Computed values

1. TiZn₃ [Pm3̄m], lattice fixed to that of VZn₃: SCAN density of states within about 0.2 eV of the Fermi energy 0.661 states/eV per atom, average electron speed at the Fermi level 4.037 10⁵ m/s